Simulation summary

When Al4ZnAs4Te [R3m] (on the lattice of ZnAl4As4Se) is calculated with r2SCAN0, the calculated smallest valence-to-conduction band gap at the same k-point is 3.343 eV. We ran r2SCAN+SOC on Ca2Cs2H2Cl3F [Cmcm] and found that its effective mass of electrons is 0.60 m_e. When Ga4B3As7 [R3m] (-1% biaxial strain in the (0001) plane) is calculated with GGA-PBEsol, the energy difference ΔE with respect to the unstrained lattice is 2.326 meV per atom and the mean in-plane stress σ_∥ (positive = tensile) is -2.005 GPa. We ran PBEsol+DMFT on Mn6O [P-31m] (-2.25% uniaxial strain along [11-20]) and found that its largest long-lived d-shell local moment in the paramagnetic state is 0.638 μ_B, its maximum instantaneous local moment of a d shell is 2.174 μ_B and its mass enhancement m*/m is 1.833. When Ga2Zn3Se6 [R3] (+2% biaxial strain in the (10-10) plane) is calculated with r²SCAN, the effective mass of electrons is 0.17 m_e. When K2SnBr6 [I4/m] is calculated with HSE, the volumetric mass density is 3.600 g/cm3, the ⟨d_NN⟩ is 2.807 Å, the a-axis length is 7.497 Å, the c-axis lattice parameter is 11.10 Å and the Sn-site bond length averaged over the 6 nearest neighbours is 2.615 Å. In experiments on K2SnBr6 (phase not stated), the density is 3.783 g/cm³. When GaAl3P2As2 [C2] is calculated with PBEsol+D3 (remark: doubtful: it includes the strain energy of another functional's geometry), the total energy with respect to the Amm2-ordered phase is -0.087 meV per atom. We ran GGA-PBEsol on Ba2OTe [P4/nmm] (-1% biaxial strain in the (001) plane) and found that its strong optical absorption onset E_onset at 10 μm⁻¹ is 2.744 eV, its reflectance (589 nm) is 22.53 %, its refractive index at a wavelength of 589 nm is 2.795, its extinction coefficient at 589 nm is 0.174, its refractive index at a wavelength of 193 nm is 1.810 and its extinction coefficient at 193 nm is 1.946. When C3H5N9 [P-1] (+3% biaxial strain in the (001) plane) is calculated with r2SCAN+D3(BJ) (remark: doubtful: the cell isn't fully relaxed), the calculated band gap E_g is 3.58 eV. We ran HSE on Pt3Pd3Fe2 [Fmmm] and found that its volume per atom is 14.6 A^3/atom. We ran rVV10 on TaScS4 [P2/m] (+0.8% biaxial strain in the (100) plane) and found that its energy difference ΔE with respect to the unstrained lattice is 1.299 meV per atom and its mean in-plane stress σ_∥ (positive = tensile) is 1.200 GPa. When bismuth niobate [I4_1/a] (on the lattice of BiVO4) is calculated with r²SCAN, the hole effective mass (harmonic mean over directions) is 1.359 m_e. When Mg3AuRh4 [I4_1/amd] is calculated with BEEF-vdW (remark: doubtful: it includes the strain energy of another functional's geometry), the ΔE_f is -0.31 eV/atom. We ran GGA-PBEsol on MnTlF6 [R-3] and found that its bulk modulus B is 6 GPa. When BaBiSe2F [P4/nmm] (+0.5% uniaxial strain along [110]) is calculated with HSE (remark: doubtful: two programs disagree under PBEsol), the hole effective mass (harmonic mean over directions) is 0.245 m_e. We ran r²SCAN on TiV2Ge2 [P4/mbm] and found that its density of states N(E) averaged over approximately E_F ± 0.2 eV is 0.402 states/eV per atom.